With HSE06 on r²SCAN geometries, we obtain for an O atom (bonded to 1 In and 2 Ga; 3.76 Å from the defect) at interstitial H (charge +1; as a hydroxyl; nearest metals In at 2.5 Å, In at 2.5 Å, Zn at 2.6 Å, In at 2.7 Å and In at 2.7 Å) in low-density amorphous InGaZnO<sub>4</sub> (4.75 g/cm³) (remark: such values missed their lab check; a learned potential made the glass) a NQCC C_Q for ¹⁷O of 5.59 MHz.